Computed values

(010)-oriented monoclinic BrNaO2 surface (P21/c), 17.0 Å thick layer; GGA-PBEsol; ionisation energy: 4.67 eV